Simulation summary

At the PET-OMAD-S (machine-learned potential) level, Pb₃SnCd₂Be₂As₈ (C2, monoclinic) shows a transverse acoustic velocity vT in polycrystalline form of 1.879 km/s and a Debye temperature from elastic wave velocities of 212.2 K.
At the PET-OMat-S (machine-learned potential) level, Cd3HgSeS3 (Amm2) shows a transverse acoustic velocity vT in polycrystalline form of 1.760 km/s and a Debye temperature from elastic wave velocities of 195.7 K.
According to PET-OMat-S (machine-learned potential), Cu3AgCd2I8 (C2) has a transverse acoustic velocity vT in polycrystalline form of 1.214 km/s and a Debye temperature from elastic wave velocities of 122.5 K.
At the MACE-MPA-0 (machine-learned potential) level, PtNiIr₁₆ (C2/m, monoclinic) shows a transverse acoustic velocity vT in polycrystalline form of 3.028 km/s and a Debye temperature from elastic wave velocities of 414.4 K.
At the DFT-PBEsol level, HgLiK₂F₆ (Fm-3m, cubic) (remark: doubtful) shows a transverse acoustic velocity vT in polycrystalline form of 1.751 km/s and a Debye temperature from elastic wave velocities of 241.0 K.
According to PET-OMat-S (machine-learned potential), Nb4Ag3AuIn4 (Imm2) has a transverse acoustic velocity vT in polycrystalline form of 2.021 km/s and a Debye temperature from elastic wave velocities of 251.7 K.
According to MACE-MPA-0 (machine-learned potential), ScYAsTe (Cm, monoclinic) has a transverse acoustic velocity vT in polycrystalline form of 2.750 km/s and a Debye temperature from elastic wave velocities of 310.3 K.
According to DFT-PBEsol, Co₂ZrY (P4/mmm, tetragonal) has a transverse acoustic velocity vT in polycrystalline form of 2.439 km/s and a Debye temperature from elastic wave velocities of 318.2 K.
According to MACE-MPA-0 (machine-learned potential), Pd₂Mn₁₂NiFe (Amm2, orthorhombic) has a transverse acoustic velocity vT in polycrystalline form of 2.784 km/s and a Debye temperature from elastic wave velocities of 403.5 K.
According to PET-OMat-S (machine-learned potential), InAl₂Cu₂Ni₂ (Amm2, orthorhombic) has a transverse acoustic velocity vT in polycrystalline form of 2.163 km/s and a Debye temperature from elastic wave velocities of 305.6 K.
At the DFT-PBEsol level, Al₃Sc₂Si₂ (C2/m, monoclinic) shows a transverse acoustic velocity vT in polycrystalline form of 4.853 km/s and a Debye temperature from elastic wave velocities of 624.1 K.
At the DFT-r2SCAN level, ordered Cs₂Ba₀.₅Sr₀.₅CdAs₂ (I-42m, tetragonal) shows a transverse acoustic velocity vT in polycrystalline form of 1.427 km/s and a Debye temperature from elastic wave velocities of 142.3 K.
At the PET-OMat-S (machine-learned potential) level, ordered Mg₀.₅Hg₀.₂₅Zn₀.₂₅Se₀.₇₅S₀.₂₅ (Cm, monoclinic) shows a transverse acoustic velocity vT in polycrystalline form of 1.985 km/s and a Debye temperature from elastic wave velocities of 223.8 K.
At the PET-OMat-S (machine-learned potential) level, Ti2MoCoIr2Si3 (Amm2) shows a transverse acoustic velocity vT in polycrystalline form of 3.132 km/s and a Debye temperature from elastic wave velocities of 432.8 K.
According to MACE-MPA-0 (machine-learned potential), LaCoIr (Imma) has a transverse acoustic velocity vT in polycrystalline form of 1.521 km/s and a Debye temperature from elastic wave velocities of 195.7 K.
At the PET-OMat-S (machine-learned potential) level, CrMo₂Nb₃C₂N₄ (Cm, monoclinic) shows a transverse acoustic velocity vT in polycrystalline form of 4.540 km/s and a Debye temperature from elastic wave velocities of 682.6 K.
At the MACE-MPA-0 (machine-learned potential) level, Zr₂HfO (C2/c, monoclinic) shows a transverse acoustic velocity vT in polycrystalline form of 2.575 km/s and a Debye temperature from elastic wave velocities of 328.0 K.
At the MACE-MPA-0 (machine-learned potential) level, Zn₄Mg₂SeS₄Te (Cm, monoclinic) shows a transverse acoustic velocity vT in polycrystalline form of 2.396 km/s and a Debye temperature from elastic wave velocities of 279.6 K.
At the DFT-r2SCAN level, Sn₂HfSiO₈ (Immm, orthorhombic) shows a transverse acoustic velocity vT in polycrystalline form of 3.817 km/s and a Debye temperature from elastic wave velocities of 568.5 K.
According to DFT-r2SCAN, PbMg₂Ba₂Ge (Imma, orthorhombic) has a transverse acoustic velocity vT in polycrystalline form of 2.063 km/s and a Debye temperature from elastic wave velocities of 214.9 K.
According to DFT-PBEsol, Au₃Ba₆Sb₂As (Immm, orthorhombic) has a transverse acoustic velocity vT in polycrystalline form of 1.648 km/s and a Debye temperature from elastic wave velocities of 171.8 K.
According to SevenNet-l3i5 (machine-learned potential), CuFeBa₄O₄F₄ (Cmmm, orthorhombic) has a transverse acoustic velocity vT in polycrystalline form of 2.456 km/s and a Debye temperature from elastic wave velocities of 318.4 K.
At the PET-OMat-S (machine-learned potential) level, Sn2Ge2RuP4 (P1) shows a transverse acoustic velocity vT in polycrystalline form of 3.095 km/s and a Debye temperature from elastic wave velocities of 373.2 K.
According to Stillinger-Weber (force field), Hg₄CdZn₂STe₆ (Cm, monoclinic) has a transverse acoustic velocity vT in polycrystalline form of 1.556 km/s and a Debye temperature from elastic wave velocities of 166.2 K.
At the rigid-ion Morse (force field) level, BaSrSnO4 (Cmc21) (remark: doubtful) shows a transverse acoustic velocity vT in polycrystalline form of 2.911 km/s and a Debye temperature from elastic wave velocities of 385.8 K.
According to DFT-r2SCAN, ordered Mg₀.₂₅Cd₀.₇₅Se₀.₂₅S₀.₂₅Te₀.₅ (Cm, monoclinic) has a transverse acoustic velocity vT in polycrystalline form of 1.760 km/s and a Debye temperature from elastic wave velocities of 189.2 K.
According to SevenNet-0 (machine-learned potential), ordered ScZr₀.₇₅Ti₀.₂₅Co₂ (Pm-3m, cubic) has a transverse acoustic velocity vT in polycrystalline form of 1.932 km/s and a Debye temperature from elastic wave velocities of 261.7 K.
At the DFT-PBEsol level, Hf2Zr7TiZn10 (I4mm) shows a transverse acoustic velocity vT in polycrystalline form of 2.533 km/s and a Debye temperature from elastic wave velocities of 325.3 K.
According to SevenNet-0 (machine-learned potential), TiHf₅Si₆ (C2, monoclinic) has a transverse acoustic velocity vT in polycrystalline form of 2.545 km/s and a Debye temperature from elastic wave velocities of 331.5 K.
According to PET-OMat-S (machine-learned potential), TaTi3Co12 (Immm) has a transverse acoustic velocity vT in polycrystalline form of 2.941 km/s and a Debye temperature from elastic wave velocities of 430.2 K.
At the SevenNet-l3i5 (machine-learned potential) level, ordered Hf₀.₅Ti₀.₅Ni₄ (P4/m, tetragonal) shows a transverse acoustic velocity vT in polycrystalline form of 2.475 km/s and a Debye temperature from elastic wave velocities of 362.3 K.
At the PET-OMat-S (machine-learned potential) level, Ni₃CuCo₄P₄ (I-42m, tetragonal) shows a transverse acoustic velocity vT in polycrystalline form of 2.870 km/s and a Debye temperature from elastic wave velocities of 431.8 K.